La$_{2}$InFeO$_{6}$ [No. 148], at the lattice parameters of La$_{2}$GaFeO$_{6}$
functional: DFT (LDA)
magnetization M: 0.5 Bohr magnetons per atom

BaSr$_{3}$Au$_{2}$O$_{4}$I$_{2}$ [No. 8]
functional: MACE-MPA-0 (machine-learned potential)
V/N: 27 Å^3/atom